DFT results

Cu (#225), Pd impurity on the (111) surface, unreconstructed, with the A step (close-packed, with a square microfacet), on the vicinal (557) surface with terraces 12.4 Å wide, one Pd per 7.6 Å of step, with Pd attached to the step as an adatom
functional: PBEsol
height relative to the unrelaxed step edge: -0.05 Å
signed horizontal distance from the ideal, unrelaxed step edge (downhill positive): 2.10 Å
minimum Pd-Cu distance: 2.48 Å